DFT results

wurtzite aluminum nitride [P6₃mc], substitutional scandium on the aluminum site complexed with a nitrogen vacancy defect, charge -1, spin 1, about Cs symmetry
functional: r²SCAN on HSE06 geometries
net spin magnetization summed over all Al sites: 0.90 electrons
net spin magnetization summed over all N sites: 0.44 electrons
net spin magnetization summed over all Sc sites: 0.66 electrons

alpha-Al2O3 [R-3c], Nb on Al's site, charge +1, spin 1/2, about C1 symmetry
functional: DD-PBE0 on HSE06 geometries
net spin magnetization summed over all Al sites: 0.02 electrons
net spin magnetization summed over all Nb sites: 0.77 electrons
net spin magnetization summed over all O sites: 0.21 electrons